Computed values

Within r2SCAN+rVV10, a ferroelectric Pca2_1 ZrO2(001) film sandwiched between W(110) electrodes under short-circuit conditions (8 cation planes thick, bcc W strained to fit the film, abrupt single-domain model, polarization counted from cubic fluorite, with 1 O added for each outermost cation at its top interface, polarized toward the top interface, at the interface that the polarization points away from) (remark: not checked against measurements) is found to have a surface density of contacts between the film's O and the electrode's W of 17.5 per nm², a minimum distance between O in the film and W in the electrode of 2.04 angstrom, an average O(film)–W(electrode) bond length of 2.16 angstrom, a surface density of contacts between the film's Zr and the electrode's W of 28.8 per nm², a minimum distance between Zr in the film and W in the electrode of 2.98 angstrom and an average Zr(film)–W(electrode) bond length of 3.44 angstrom.

a shorted capacitor of polar (Pca21) HfO2 (001) between W(110) electrodes (8 cation planes thick, bcc W strained to fit the film, abrupt single-domain model, polarization counted from cubic fluorite, with 1/2 H added for each outermost cation at its top interface, polarized away from the top interface, at the interface that the polarization points toward) was studied in r2SCAN+rVV10 (remark: not checked against measurements), where its surface density of contacts between the film's O and the electrode's W equals 8.9 per nm², its minimum distance between O in the film and W in the electrode equals 2.02 angstrom, its average O(film)–W(electrode) bond length equals 2.10 angstrom, its surface density of contacts between the film's Hf and the electrode's W equals 30.6 per nm², its minimum distance between Hf in the film and W in the electrode equals 2.82 angstrom and its average Hf(film)–W(electrode) bond length equals 3.28 angstrom.